Zn2HgS2Te [P3m1], on the lattice of Cd2HgS2Te by PET-OMAD-S (machine-learned potential) => Hill-averaged shear modulus G_H 14.78 GPa, polycrystalline Young's modulus (Hill) 36.94 GPa, stiffness matrix element C11 36.73 GPa, stiffness matrix element C12 14.31 GPa, stiffness matrix element C13 14.06 GPa, stiffness matrix element C33 71.00 GPa
GaP [F-43m], on the lattice of InP by PBE+D3(BJ) => Hill-averaged shear modulus G_H 37.04 GPa, polycrystalline Young's modulus (Hill) 74.27 GPa, stiffness matrix element C11 66.56 GPa, stiffness matrix element C12 4.05 GPa, stiffness matrix element C44 41.48 GPa, Poisson's ratio (Voigt–Reuss–Hill average) 0.003 [experiment: unstrained GaP (zincblende, F-43m): shear modulus 58 GPa (isotropic polycrystal average), Young's modulus 142.9 GPa (isotropic polycrystal average), Poisson's ratio 0.307]
rhombohedral CsLuF₄ [R-3m], on the lattice of RbLuF4 by PET-MAD-S 1.6 (machine-learned potential) => Hill-averaged shear modulus G_H 25.29 GPa, polycrystalline Young's modulus (Hill) 68.94 GPa, stiffness matrix element C11 105.2 GPa, stiffness matrix element C12 71.98 GPa, stiffness matrix element C13 65.76 GPa, stiffness matrix element C33 142.2 GPa
rhombohedral ordered InGa₀.₅Al₀.₅Se₃ [R3] by DFT-PBEsol => Hill-averaged shear modulus G_H 21.69 GPa, polycrystalline Young's modulus (Hill) 58.99 GPa, stiffness matrix element C11 111.1 GPa, stiffness matrix element C12 63.95 GPa, stiffness matrix element C13 44.47 GPa, stiffness matrix element C33 106.9 GPa